[PBEsol] fcc Cu: ρ = 9.371 g/cm3, mean distance to the closest neighbouring atom = 2.516 Å, unit cell dimension a = 3.558 Å, average nearest-neighbor distance at the 12-coordinate Cu site = 2.516 Å; vs lab value: density = 8900 kg/m³ (300 K), a = 3.61 Å (cubic)
[PBEsol] LaYSn6 in Fm-3m: ρ = 7.563 g/cm3, mean distance to the closest neighbouring atom = 3.317 Å, unit cell dimension a = 9.381 Å, La–neighbour distance averaged over the 12 closest atoms = 3.317 Å, Y–neighbour distance averaged over the 12 closest atoms = 3.317 Å